With RPBE, we obtain for interstitial B in hcp Co in P63/mmc (in the lowest form on its migration path) a local magnetic moment on the solute atom of -0.1 μB and a ΔM_tot (defective minus pristine cell) of -1.7 μB. Calculations on Co on Ti's site in α-Ti in P63/mmc with RPBE yield a local magnetic moment on the solute atom of 0.7 μB and a ΔM_tot (defective minus pristine cell) of 0.8 μB. With DFT-r2SCAN, we obtain for substitutional tungsten in Au a local magnetic moment on the solute atom of 1.7 μB and a ΔM_tot (defective minus pristine cell) of 2.6 μB. With DFT-PBEsol, we obtain for substitutional silver in Ni a local magnetic moment on the solute atom of 0.0 μB and a ΔM_tot (defective minus pristine cell) of -1.1 μB.